DFT results

At the r2SCAN+rVV10 level, a substitutionally disordered alloy of W0.256Mo0.744S2 in R3m shows a mean nearest neighbour distances (Mo–S) of 2.41 Å and a mean nearest neighbour distances (W–S) of 2.40 Å. According to r2SCAN, the (110) surface of TiRuSi in Ima2 (ending in Ru over Si) has a work function of 4.45 eV. According to r2SCAN with HSE06 band edges, a sulfur-on-oxygen antisite (S_O) in Sc2O2S in P63/mmc (optimal growth conditions for forming the defect) has a formation energy with Fermi level at valence band top (charge +2) of 2.59 eV, a formation energy with Fermi level at valence band top (charge +1) of 2.20 eV and a formation energy with Fermi level at valence band top (charge 0) of 2.31 eV. At the RPA+ on HSE06's orbitals level, As_i diffusion in polar orthorhombic HfO2 (q=-1) (remark: this method missed its lab check) shows a migration barrier (along [1 0 0]) of 0.57 eV. At the r2SCAN level, the (100) facet of NiGe in C2/m (top layer Ge, then 2 Ni) shows a work function of 4.82 eV. According to r2SCAN, the (100) facet of MnFeSi2 in P21 (top layer Mn, then Si) has a tensile surface stress averaged over directions of 1.2 N/m. At the r2SCAN level, the (110) facet of fcc Co (top layer Co, then Co) shows a moment within spheres of topmost atoms (Co) of 2.06 μB. According to r2SCAN with HSE06 band edges, substitutional carbon on the oxygen site (C_O) in Na2PdO2 in Immm has a unpaired electrons (charge +1) of 1, a unpaired electrons (charge 0) of 0.00 and a unpaired electrons (charge -1) of 1. According to HSE06, the (11-22) facet of SrPdTeO6 in P312 (top layer O, then 2 O, from the bulk band edges) has an ionization potential of 7.79 eV. At the r2SCAN+rVV10 level, Na2PtBr6 in R-3 shows an energy above hull of 6 meV/atom, a cohesive energy of 2.92 eV/atom, a density of 4.84 g/cm³ and a formation energy with spin-orbit coupling of -1.001 eV/atom. In experiments on Na2PtBr6 (phase not stated), the formation enthalpy is -221.8 kcal/mol, or -1.069 eV/atom (298 K). At the r2SCAN with HSE06 band edges level, S vacancy in BaCu3InS4 in Ama2 (site 4b at 0.25 0.41 0.73, in the growth that favours it most) (remark: further charges may be stable) shows a formation energy with Fermi level in mid gap of 1.56 eV. According to r2SCAN, the (001) facet of GdGaO3 in Pnma (top layer O, then 2 O and Gd) has a moment within spheres of topmost atoms (Gd) of 6.83 μB. At the r2SCAN with HSE06 band edges level, Cl on O's site in UO2Cl2 in Pnma (site 4c at 0.3 0.25 0.94) shows a zero phonon line (electron capture at charge +1) of 1.99 eV, a relaxation energy (electron capture at charge +1) of 0.56 eV, a mean phonon energy (electron capture at charge +1) of 61 meV, a lower bound on the Huang Rhys factor (electron capture at charge +1) of 9.1, a classical barrier to nonradiative capture (electron capture at charge +1) of 0.93 eV and an emission peak if radiative (electron capture at charge +1) of 1.44 eV. At the r2SCAN level, the (10-10) facet of hexagonal Al4SiC4 (top layer Al3C2, then Al2Si2C4) shows a surface energy of 1.85 J/m². According to HSE06, substitutional fluorine on the selenium site (F_Se) in CuMg2GaSe4 in I-42m has a transition level above valence band (+1/0) of 1.60 eV, a transition level below conduction band (+1/0) of 0.62 eV, a transition level above valence band (0/-1) of 1.65 eV and a transition level below conduction band (0/-1) of 0.56 eV. At the r2SCAN+rVV10 level, the (100) facet of Ba2Pd3AuSb4 in P-4m2 (top layer BaPdAuSb2, then BaPd2Sb2 and, on the other side, top layer BaPd2Sb2, then BaPdAuSb2) shows a mean surface energy of 0.84 J/m² and a mean tensile surface stress averaged over directions of 1.6 N/m. According to r2SCAN+rVV10 with HSE06 band edges, the sulfur self-interstitial (S_i) in BaTb2S4 in Pnma (remark: further charges may be stable) has an emission width at 300 K (hole capture at charge -2) of 0.52 eV. At the r2SCAN level, the (11-20) facet of rhombohedral LiNbO3 in R3c (top layer half a plane of O, then half a plane of O and O) shows an outer atoms move out from slab middle (O) of -0.03 Å. At the r2SCAN+rVV10 level, Y3C2 in P-3m1 shows an exfoliation energy of 88.7 meV/Å², an exfoliation energy of 202 meV/atom, a layer states at Fermi level of 0.56 per eV per atom, a layer work function of 3.81 eV and a layer thickness between outermost nuclei of 5.43 Å. According to r2SCAN, the (0001) facet of Ti2CN in R-3m (top layer half a plane of N, then Ti) has a surface energy of 3.25 J/m². At the HSE06 level, substitutional niobium on the molybdenum site (Nb_Mo) in Rb4ThMo4O16 in C2/c (at (0.05, 0.25, 0.47), Wyckoff 8f) (remark: further charges may be stable) shows a transition level above valence band (+1/-1) of 1.50 eV and a transition level below conduction band (+1/-1) of 3.65 eV. At the r2SCAN level, the (10-11) surface of LaPdCu in P-6m2 (ending in Cu over La) shows a work function of 3.21 eV. According to HSE06, a defect pair of the indium vacancy and interstitial fluorine (V_In–F_i) in bixbyite In2O3 in Ia-3 (remark: v_In–F_i(-2) can rearrange into a lower defect; the host may rearrange around v_In–F_i(-2); v_In–F_i can rearrange into a lower defect; F_i can rearrange into a lower defect) has a binding energy (positive if they attract) (v_In(-1) + F_i(-1) → v_In–F_i(-2)) of 0.47 eV. According to r2SCAN, the (111) facet of Pd2ZrIn in Fm-3m (top layer In, then Pd) has a work function of 4.08 eV. At the r2SCAN level, the (10-11) facet of Sr3GeN3 in R-3 (top layer Sr, then N) shows a tensile surface stress averaged over directions of 0.6 N/m. At the r2SCAN level, the (103) facet of ThCr2Si2-type SrCo2P2 (top layer Co, then P) shows a surface energy of 0.98 J/m². At the HSE06 level, the (100) facet of Ba2CoSi2O7 in P-421m (top layer O, then Ba, from the bulk band edges) shows an ionization potential of 5.98 eV. According to r2SCAN with HSE06 band edges, substitutional aluminum on the magnesium site (Al_Mg) in BaAg2MgV2O8 in P-3 (chemical potentials set by the host's decomposition products) (remark: further charges may be stable) has a formation energy with Fermi level in mid gap of 0.51 eV. At the r2SCAN level, the (001) surface of BaMo2TeO9 in P21 (ending in O over Te) shows a filled surface states above valence top of 0.10 eV and a tensile surface stress averaged over directions of 0.5 N/m. At the r2SCAN with HSE06 band edges level, the sulfur vacancy (V_S) in Mg2ZnSeS2 in Cmc21 (optimal growth conditions for forming the defect) shows a formation energy with Fermi level in mid gap of 2.32 eV. According to r2SCAN, the (010) facet of monoclinic Gd2O3 (top layer Gd2O3, then Gd2O3) has a filled surface states above valence top of 0.32 eV, an empty surface states below conduction bottom of 0.59 eV and a tensile surface stress averaged over directions of 0.3 N/m. According to HSE06, the (100) surface of Ba2In2O5 in Pmm2 (ending in Ba2O2 over In2O3, from the bulk band edges) has an electron affinity of 1.38 eV.